Simulation summary

G0W0@r2SCAN predicts that Y2O2(O2) (space group C2/m) has a theoretical Eg,dir − Eg (G0W0, no excitonic effects) of 0.18 eV.
G0W0@r2SCAN predicts that SnTi2O6 (space group P-31m) has a theoretical Eg,dir − Eg (G0W0, no excitonic effects) of 0.48 eV.
G0W0@r2SCAN predicts that SmVO4 (space group I41/a) (remark: 4f levels left out) has a theoretical Eg,dir − Eg (G0W0, no excitonic effects) of 0.02 eV.
G0W0@r2SCAN predicts that lutetium oxysulfide (space group P-3m1) has a theoretical Eg,dir − Eg (G0W0, no excitonic effects) of 0.04 eV.